{"formula": "alpha-germanium(II) telluride", "xc": "Boltzmann transport at a constant relaxation time (r2SCAN's bands fitted to HSE06's, with spin-orbit coupling)", "complexity factor with 10²¹ holes per cm³ at 600 K": 10.6}